Formula, Symmetry, System, Method, Remark, Result
nickel indium telluride (Ni5InTe), "P4/mmm, tetragonal", "V_Ni⁰ (12-fold site), supercell size: 28 atoms", TM, -, mean density of states in a window of roughly ±0.4 eV centred on E_F 0.607 states/eV per atom
potassium titanium iron oxide (K2TiFeO6), "P4mm, tetragonal", "V_Fe⁰, supercell size: 40 atoms", r2SCAN, doubtful, mean density of states in a window of roughly ±0.4 eV centred on E_F 0.141 states/eV per atom; spin polarization near the Fermi level 63.95 %; net magnetic moment of the simulation cell (spin only) 4 μB
plutonium ruthenium carbide (PuRu3C), "Pm-3m, cubic", -, HSE06, -, mean density of states in a window of roughly ±0.4 eV centred on E_F 0.320 states/eV per atom; spin polarization near the Fermi level 11.13 %; largest atomic spin magnetic moment 4.200 μB
WPt9Cu2, P4/mmm, "Co substituting for Cu, 1 in 8", PBEsol, doubtful: two programs disagree under PBEsol, mean density of states in a window of roughly ±0.4 eV centred on E_F 0.928 states/eV per atom; net magnetic moment of the simulation cell (spin only) 3.791 μB; largest atomic spin magnetic moment 2.157 μB
NbPt3, I4/mmm, -, vdW-DF3-opt2, -, mean density of states in a window of roughly ±0.4 eV centred on E_F 0.572 states/eV per atom
Pt2Cu3Al4 intermetallic, "P2/m, monoclinic", -, HSE06, -, mean density of states in a window of roughly ±0.4 eV centred on E_F 0.287 states/eV per atom
scandium ruthenium germanide (Sc4Ru7Ge6), "Im-3m, cubic", "Mn_Ru (6-fold site), 1 of 14 replaced", PBEsol, -, mean density of states in a window of roughly ±0.4 eV centred on E_F 0.743 states/eV per atom; spin polarization near the Fermi level -5.59 %; largest atomic spin magnetic moment 2.325 μB
ZrTiSe3Te, "P3m1, trigonal", -, r2SCAN+D3(BJ), doubtful, mean density of states in a window of roughly ±0.4 eV centred on E_F 0.248 states/eV per atom
AuAgCuIn3 intermetallic, "C2/m, monoclinic", -, PBEsol, -, mean density of states in a window of roughly ±0.4 eV centred on E_F 0.338 states/eV per atom
barium rhodium fluoride (BaRhF6), "R-3m, rhombohedral", -, PBEsol, -, mean density of states in a window of roughly ±0.4 eV centred on E_F 0.635 states/eV per atom; spin polarization near the Fermi level -57.88 %; largest atomic spin magnetic moment 0.578 μB
ZrIr2Pt intermetallic, "P4/mmm, tetragonal", "V_Ir⁰, supercell size: 32 atoms", r2SCAN+rVV10+SOC, -, mean density of states in a window of roughly ±0.4 eV centred on E_F 0.553 states/eV per atom
SnSi3CGe3, Amm2, "In substituting for Si (4-fold site), 1 in 12", LDA, -, mean density of states in a window of roughly ±0.4 eV centred on E_F 0.253 states/eV per atom
CaMg4Ir intermetallic, "Pmma, orthorhombic", -, r2SCAN+rVV10, -, mean density of states in a window of roughly ±0.4 eV centred on E_F 0.474 states/eV per atom
Sr6N2OF3, "C2/m, monoclinic", "N_i⁰, supercell size: 36 atoms", r2SCAN, -, mean density of states in a window of roughly ±0.4 eV centred on E_F 0.002 states/eV per atom
CaLaZnIn intermetallic, "F-43m, cubic", "Ga_In, 1 of 8 replaced", HSE06, -, mean density of states in a window of roughly ±0.4 eV centred on E_F 0.443 states/eV per atom
ordered Sn0.125Ge0.25Si0.625, "P3m1, trigonal", "V_Sn⁰ (next to 3 Ge and 1 Si), supercell size: 48 atoms", PBEsol, -, mean density of states in a window of roughly ±0.4 eV centred on E_F 0.154 states/eV per atom